time-dependent r2SCAN predicts that Ca2CoIrO6 (calcium cobalt iridium oxide) (#14) has an energy loss at the strongest EEL peak by time-dependent density functional theory of 36.0 eV. DFT-HSE06 gives InGa3N4 (indium gallium nitride) (#215) a highest Γ-point phonon frequency without LO–TO splitting (HSE06) of 684 cm^-1, a HSE06 integrated intensity of the strongest infrared band of 7434 km/mol per formula unit, a total IR intensity per unit volume (HSE06) of 76.03 km/mol per Å³, a HSE06 intensity of the strongest IR band as a share of the total IR intensity of 99 % and a HSE06 frequency of the most intense IR mode of 520 cm^-1.